DFT results

Q: What does r²SCAN+U+rVV10 give for I₆PaV (#162)?
A: The electron band mass is 12.00 m_e.

Q: What does r²SCAN+rVV10 give for Rb₂S₃TeY₂ (#156)?
A: The electron band mass is 0.59 m_e.

Q: What does r²SCAN+rVV10 give for SrAgBrCl2 (P21/m)?
A: The electron band mass is 0.48 m_e.

Task: estimate the r²SCAN+rVV10 result for Br₆In₃NaTl₂ (#12).
Answer: electron band mass 0.37 m_e